Task: estimate the HSE result for W incorporated on the In sublattice adjacent to a Ga monovacancy (W_In–V_Ga) in InGaZnO4 in P2/m (Ga and Zn ordered in rows, charge -1, spin 1/2, on the In site with 6 O at a mean 2.19 Å, about C1 symmetry, nucleus: Ga with 5 O at 1.85 to 2.15 Å, 3.67 Å from the atom with the most spin) (remark: sensitive to the k-mesh).
Answer: ⁶⁹Ga quadrupolar coupling constant CQ 18.1 MHz, EFG asymmetry (Vxx − Vyy)/Vzz 0.18, Voronoi spin population of the atom 0.002 electrons, spin-up minus spin-down s occupation in the atom's PAW sphere 0.001 electrons and integrated p spin density inside the atomic PAW sphere 0.001 electrons

Q: What does r2SCAN on HSE06 geometries give for Ga incorporated on the Si sublattice adjacent to Ti incorporated on the Si sublattice (Ga_Si–Ti_Si) in 4H-SiC (4H polytype, charge 0, spin 1/2, on the hexagonal site of Si and the quasi-cubic site of Si, about Cs symmetry, nucleus: Ga with 4 C at 1.98 to 2.05 Å, part of the defect, 2.02 Å from the atom with the most spin) (remark: probably depends on the cell's size)?
A: The ⁶⁹Ga quadrupolar coupling constant CQ is 18.4 MHz and the Voronoi spin population of the atom is 0.022 electrons.

Q: What does r2SCAN on HSE06 geometries give for an interstitial Rh atom (Rh_i) in wurtzite GaN (charge +2, spin 1/2, about Cs symmetry, nucleus: Ga with 4 N at 1.94 Å, 4.19 Å from the atom with the most spin)?
A: The ⁶⁹Ga quadrupolar coupling constant CQ is 11.4 MHz and the Voronoi spin population of the atom is 0.027 electrons.

Q: What does HSE give for Be incorporated on the Ga sublattice adjacent to Ge incorporated on the Ga sublattice (Be_Ga–Ge_Ga) in monoclinic Ga2O3 (charge +1, spin 1/2, on the Ga site with 4 O at a mean 1.84 Å and the Ga site with 4 O at a mean 1.84 Å, about C1 symmetry, nucleus: Ga with 6 O at 1.94 to 2.09 Å, 4.17 Å from the atom with the most spin)?
A: The ⁶⁹Ga quadrupolar coupling constant CQ is 9.44 MHz, the EFG asymmetry (Vxx − Vyy)/Vzz is 0.62 and the Voronoi spin population of the atom is 0.000 electrons.